We ran r2SCAN+rVV10 on CuGaOS (space group No. 14) and found that its computed E_gap is 0.54 eV. When Na2InGaSn4 (space group I-42d) is calculated with r2SCAN, the computed E_gap is 0.69 eV. We ran r2SCAN on NbZnSi (space group No. 63) and found that its computed E_gap is 0.00 eV. When Lu3InO6 (space group No. 148) is calculated with r2SCAN, the computed E_gap is 3.80 eV. We ran r2SCAN on NiCu3Ga4Al4 (space group P-43m) and found that its computed E_gap is 0.00 eV. When GeSbTe (space group No. 164) is calculated with HSE06, the computed E_gap is 0.00 eV. We ran HSE06 on Pd2HfS6 (space group No. 166) and found that its computed E_gap is 0.56 eV. When MgNi3C (space group Pm-3m) is calculated with r2SCAN, the computed E_gap is 0.00 eV. In the lab, it shows a band gap of 0 eV (perovskite, a metal, no gap). When SnTa2MoSe3S3 (space group No. 173) is calculated with r2SCAN, the computed E_gap is 0.75 eV. We ran r2SCAN+rVV10 on SrPt (space group No. 194) and found that its computed E_gap is 0.00 eV. We ran r2SCAN on Pb4Bi2Te (space group No. 166) and found that its computed E_gap is 0.00 eV. We ran HSE06 on Mg3Si(BO3)2(CO3)2 (space group No. 5) and found that its computed E_gap is 6.30 eV. When SnBrF (space group No. 62) is calculated with DD-r2SCANH with spin-orbit coupling, the computed E_gap is 4.73 eV. We ran HSE06 on Ca3(BO3)2 (space group R-3c) and found that its computed E_gap is 6.75 eV. When TaIrBe2 (space group No. 216) is calculated with HSE06, the computed E_gap is 1.32 eV. We ran HSE06 on CaTa2O4 (space group No. 35) and found that its computed E_gap is 2.12 eV. We ran HSE06 on BaBiCuTe3 (space group No. 62) and found that its computed E_gap is 1.24 eV. When Tl2GaSn(AsO4)3 (space group No. 198) is calculated with HSE06, the computed E_gap is 4.12 eV. When PrAg2Al3 (space group No. 191) is calculated with PBEsol (remark: 4f levels left out), the computed E_gap is 0.00 eV. We ran HSE06 on CuGe2Si4As3 (space group No. 44) and found that its computed E_gap is 0.00 eV. We ran HSE06 on SrS2O6 (space group No. 148) and found that its computed E_gap is 6.89 eV. We ran HSE06 on PbZrO3 (space group No. 160) and found that its computed E_gap is 4.21 eV. When LiHf3N4 (space group No. 221) is calculated with r2SCAN, the computed E_gap is 0.00 eV. When MgPdO3 (space group P21/c) is calculated with HSE06, the computed E_gap is 2.93 eV. We ran HSE06 on alpha-As2Te3 (space group No. 12) and found that its computed E_gap is 0.64 eV. In the lab, it shows a band gap of 1.0 eV (298 K). We ran HSE06 on double perovskite Ba2MgUO6 and found that its computed E_gap is 3.94 eV. We ran TASK on BeSiSb2 (space group No. 33) and found that its computed E_gap is 0.91 eV. We ran HSE06 on Ga2Si2O7 (space group No. 15) and found that its computed E_gap is 5.98 eV. When GaCr5Se8 (space group No. 12) is calculated with HSE06, the computed E_gap is 0.83 eV. We ran HSE06 on Li2La2PdPt3O8 (space group Pmm2) and found that its computed E_gap is 0.62 eV. We ran HSE06 on Ge2SiAs (space group R-3m) and found that its computed E_gap is 0.38 eV. When KNaGa2Sb8 (space group Pmn21) is calculated with HSE06, the computed E_gap is 0.73 eV.